Compound; Symmetry; Case; Method; Result
L12 NbCo₃; Pm3̄m, No. 221; V_Nb⁰ center, periodic cell with 32 atoms; DFT (PBEsol); "density of states within about 0.4 eV of the Fermi level 1.024 states/eV per atom; spin polarisation near the Fermi level -51.64 %; net spin moment of the cell 18.02 μB; largest spin moment on one atom 1.137 μB"
PbSi₃Ge₄; P4̄m2, No. 115; -; DFT (PBEsol); density of states within about 0.4 eV of the Fermi level 0.117 states/eV per atom